DFT results

a-Si3N4 with an areal density of 4.3 per nm² for NH2 and 4.3 per nm² for NH, reaction [C5H9O2]* + Hf(NMe2)4 → NMe2* + [C5H9O2]Hf(NMe2)3 (Hf(NMe2)4 = tetrakis(dimethylamido)hafnium) at a full inhibitor layer of pivalic acid (bound by tBuCOOH + NH2* → C5H9O2* + NH3; 3.4 per nm²), 1.16 nm² cell, gas at 10 Pa by transition-state theory on rev-vdW-DF2//r2SCAN+rVV10 (remark: not checked against measurements; from a constrained structure, not a true saddle; its edge-sharing tetrahedra may be unusually reactive; one patch of a glass that a learned potential made; other bonds change too; the slab has a lower form; with estimated vibrations) => Arrhenius activation energy of the reaction from the adsorbed state (250 °C) 5.78 eV, log10 of the rate constant of the reaction from the adsorbed state in s⁻¹ (250 °C) -47.1, log10 of the reaction probability per collision (250 °C) -61.7
VSi2 (P6222, No. 180), (10-12) surface plane, outer planes as cut: V/VSi/Si/Si2 at depths of 0.0/0.4/0.8/1.2 Å by RPBE//rev-vdW-DF2 (remark: not checked against measurements) => surface energy (at mid-range chemical potentials) 2.53 J/m2
the reaction cyclo[CH(SiH3)CHCHCHCH]* → cyclo[CH(SiH2)CHCHCHCH]* + H* on Si-terminated NiSi2(111) by RPBE//rev-vdW-DF2 => activation barrier from the adsorbed reactant 1.63 eV, energy of the transition state relative to the gas-phase reactant 1.42 eV
amorphous SiO2 surface with an OH density of 4.1 nm⁻², reaction O-[C4H12NSi]* + HfCp2Me2 → O-Hf(C5H5)2Me* + [C4H12NSi]Me (HfCp2Me2 = bis(cyclopentadienyl)dimethylhafnium) at a full inhibitor layer of bis(dimethylamino)dimethylsilane (bound by SiMe2(NMe2)2 + H* → SiC4H12N* + C2H7N; 2.1 per nm²), less one molecule per cell,, 1.45 nm² cell by HSE06-D3(BJ)//r2SCAN+rVV10 (remark: not checked against measurements; a higher saddle may lie on the way; from a constrained structure, not a true saddle; one patch of a glass that a learned potential made; the reference layer relaxed to a lower form; the slab has a lower form) => transition-state energy (relative to the separated reactants) 2.16 eV, activation barrier (from the adsorbed state) 3.09 eV
elementary step SiCl2I* → SiCl2* + I* on the Ni-terminated (100) surface of δ-Ni2Si (axes b < a < c) by harmonic transition-state theory on r2SCAN+rVV10//rev-vdW-DF2 (remark: the same calculation in rev-vdW-DF2 missed its lab check on barriers) => log10 of the backward rate constant in s⁻¹ (300 °C, per site at unit coverages) 5.8
anatase TiO2 with 1 Er for Ti and 1 Ta for Ti in 8 formula units, lowest arrangement found, stress-free, space group P1, the ideal anatase cell's axes a ≤ b by LDA (remark: not checked against measurements; the cell is polar, so this may be a frozen ferroelectric's response; includes local shifts around the defects) => ionic polarization from formal charges 4.0 μC/cm²
solid W(iPr-amd)(C5Me5)(NtBu), molecular crystal, space group Pnma, 4 formula units per primitive cell by rev-vdW-DF2 => density 1.531 g/cm³, shortest lattice constant 9.176 Å, middle lattice constant 14.620 Å, longest lattice constant 17.186 Å
gas-phase reaction Ni(dmap)2 + NH3 → Ni(NH2)(dmap) + Hdmap, dmap: 1-dimethylamino-2-propoxo by CCSD(T)//PBE0-D3(BJ) (remark: not checked against measurements; a ground state's spin is unsure) => reaction enthalpy at 298 K 149.3 kJ/mol
reaction Si(CH3)(OCH(CH2N(CH3)2)(CH3))* → dmap* + SiCH3* on Cu(111), dmap: 1-dimethylamino-2-propoxide by rev-vdW-DF2 (remark: this method missed its lab check) => activation barrier from the adsorbed reactant 1.28 eV
gaseous AlF2Br, name: bromodifluoroaluminium by ωB97M-V//ωB97X-D3(BJ) => Al 3s share of the extra electron's orbital in the relaxed anion 42 %, Al 3p share of the extra electron's orbital in the relaxed anion 27 %, Br 4p share of the extra electron's orbital in the relaxed anion 11 %, F 2p share of the extra electron's orbital in the relaxed anion 8 %, share of the extra electron's orbital in the relaxed anion that lies outside the free atoms' occupied shells 11 %, root-mean-square radius of the extra electron's orbital in the relaxed anion 2.0 Å
vapor-phase ligand metathesis of MoF6 with TiCl4 giving MoClF5 and TiCl3F by ωB97M-V//ωB97X-D3(BJ) (ωB97X-V for some structures) => Eckart tunneling factor at the highest transition state (100 °C) 1, Eckart tunneling factor at the highest transition state (200 °C) 1, Eckart tunneling factor at the highest transition state (300 °C) 1, Eckart tunneling factor at the highest transition state (400 °C) 1
Sc replacing Al at the coincidence interface between Al3Sc(111) and Ru(0001), substituting on the most open Al site, one antisite atom per 0.87 nm², matched at 3:13 surface cells, rotated by 16.1°, Ru strained by 2.7% and 2.7% by r2SCAN (remark: not checked against measurements; an idealized interface, with no sites tried inside the Ru) => segregation energy from a substitutional site in bulk Al3Sc (negative if bound) -0.14 eV
reaction GeH2F-GeH3 + HF2⁻ (Ge-Ge cleavage, aqueous, Ge cluster model), 3 further explicit waters, etchant at 1 mol/L, associative path by LC-ωPBE-D3(BJ)/SMD//B3LYP-D4 (remark: this method missed its lab check; ωB97M-V's barriers for Ge and SiGe are far above those from measured etch rates) => Gibbs energy barrier at 25 °C (largest rise from the reactants or any minimum reached first) 151.2 kJ/mol, log10 of the Eyring rate per bond in s⁻¹ (25 °C, 1 mol/L of etchant) -13.7
loss of one N atom from adsorbed HCN to the surface, forming CH* and N*, on Si-terminated MoSi2(112) in the tetragonal phase by optB88-vdW//rev-vdW-DF2 (remark: the same calculation in rev-vdW-DF2 missed its lab check; the surface itself rearranges) => activation barrier from the adsorbed reactant 1.02 eV, energy of the transition state relative to the gas-phase reactant -0.58 eV
acetylacetone (enol) adsorbed on bare monoclinic ZrO2(-111), coverage 0.75 per nm², reacted: split into C5H7O2 (on Zr) and H (on O), 1 O-H bond opened by rev-vdW-DF2//r2SCAN+rVV10 (remark: other products may be lower) => reactive adsorption energy from the gas (negative if exothermic) -2.28 eV
cubic Laves phase Al2Lu (Fd-3m) by PBEsol + Boltzmann transport (remark: the same calculation in r2SCAN missed its lab check) => electron mean free path at 295 K, as ρλ over the phonon-limited resistivity 5.72 nm, current-weighted electron mean free path at 295 K 6.85 nm
free pair of neutral nitrogen and lead atoms, lowest electronic state found, relative to the separate atoms by scalar-relativistic MP2 (remark: not checked against measurements; lacks spin-orbit coupling, which matters here) => interaction energy (0.8 Å apart) 183.3 eV, interaction energy (0.9 Å apart) 113.6 eV, interaction energy (1 Å apart) 70.54 eV, interaction energy (1.1 Å apart) 43.23 eV, interaction energy (1.2 Å apart) 25.64 eV, interaction energy (1.3 Å apart) 14.36 eV
a-In–Ga–Zn–O with cation ratio In:Ga:Zn = 1:1:2, O atom (bonded to 1 Ga and 2 Zn; 2.78 Å from the defect) at an O vacancy holding two H (charge +2; as one H on metal and a hydroxyl; the missing O was bonded to 2 In and 2 Zn; nearest metals Zn at 1.8 Å, In at 2.1 Å, In at 2.4 Å, Zn at 3.0 Å and Ga at 3.4 Å) by r2SCAN (remark: not checked against measurements; a learned potential made the glass; without the cell's charged background, about 0.2 eV higher per unit of positive charge; with the core hole its sign may differ) => initial-state O 1s binding-energy shift (relative to its element's mean in the defect-free film) -0.32 eV, initial-state O 1s binding-energy shift (relative to the same atom without the defect) 0.26 eV
otherwise hydrogen-terminated Si(111) surface, reaction Br* + H* → HBr(g) (recombinative desorption) at two neighbouring top atoms (Si-Br and Ge-H), 1.15 nm² cell by transition-state theory on RPBE//r2SCAN+rVV10 (remark: r2SCAN+rVV10 missed its lab check on barriers; a state with two lone dangling bonds may have a lower, spin-polarized form; the products lie above the transition state; the saddle may be that of another motion) => log10 of the rate constant of crossing the barrier in s⁻¹ (400 °C) -3.8, log10 of the rate constant of crossing the barrier in s⁻¹ (600 °C) 0.3, log10 of the rate constant of crossing the barrier in s⁻¹ (800 °C) 2.9, log10 of the rate constant of crossing the barrier in s⁻¹ (1000 °C) 4.7
Si(GeH3)2(SiH3)-H + OH⁻ (aqueous Si-H cleavage, SiGe cluster model), 3 further explicit waters, etchant at 1 mol/L, an alternative to the lowest path found, associative path by ωB97M-V/SMD//B3LYP-D4 (remark: this method missed its lab check) => Gibbs energy barrier at 25 °C (largest rise from the reactants or any minimum reached first) 81.6 kJ/mol
a-In-Zn-O (In:Zn = 1:5) containing an O_i defect, at a site where it rests at charge 0 as a peroxide ion, with O bonded to Zn at 1.96 Å, Zn at 2.01 Å, Zn at 2.17 Å, and O bonded to Zn at 2.05 Å, In at 2.20 Å by HSE06 (remark: a learned potential made the glass; not checked against measurements, and a related check on crystals missed; one site in one model) => transition level above valence band (0/-2) 1.39 eV
the reaction Ti(C6H6)* → Ti* + C6H6* on Si-terminated C49-TiSi2(021) (axes a < c < b) by rev-vdW-DF2 (remark: this method puts whole depositions too far uphill) => reaction energy (each species adsorbed separately) 1.69 eV
freestanding (111)-oriented Hf0.5Zr0.5O2 thin film 5 cation layers thick, cut from the ferroelectric orthorhombic Pca2_1 phase, polar axis c, Hf and Zr in alternate planes, 1×2 cell, with 1 × (O²⁻ added on the positive face and O²⁻ taken off on the negative face) per 91 Å² cell by r2SCAN+rVV10 (remark: not checked against measurements; the k-mesh can miss a band edge) => electron affinity (from the bulk band edge, polarization's positive face) 2.78 eV, electron affinity (from the bulk band edge, polarization's negative face) 2.52 eV
a single Ir adatom on Rh(111) under 1.5% of biaxial compression by transition-state theory on PBEsol (remark: not checked against measurements; functionals disagree on its spin) => rate per path of hopping in the easiest direction (25 °C) 3.3e+08 s⁻¹, rate per path of hopping in the easiest direction (100 °C) 1.9e+09 s⁻¹, rate per path of hopping in the easiest direction (250 °C) 1.3e+10 s⁻¹, rate per path of hopping in the easiest direction (400 °C) 4e+10 s⁻¹